First-principles data

## amorphous HfO₂ surface with 6.7 nm⁻² OH, modified by OH→Br replacement at 3.3 nm⁻², recoil ejection of Hf from the surface, kick along the outward normal to the Hf atom, which has 5 Hf-O and 2 Hf-Br bonds to the surface and lies 3.55 Å below the highest atom, 1.19 nm² cell at 0 K, one trajectory after a recoil of 22.43 eV, the departing fragment being the kicked atoms with any ligands that hung on them, less any that have broken away
r2SCAN molecular dynamics results
remark: may be off, as the trajectory didn't conserve energy well; a learned potential made the glass
normal kinetic energy of the departing fragment at 11.8 fs: 19.73 eV
normal kinetic energy of the departing fragment at 22.3 fs: 15.92 eV
normal kinetic energy of the departing fragment at 35.8 fs: 12.39 eV
normal kinetic energy of the departing fragment at 49.3 fs: 10.52 eV
normal kinetic energy of the departing fragment at 64.64 fs: 9.37 eV
normal kinetic energy of the departing fragment at 80.17 fs: 8.62 eV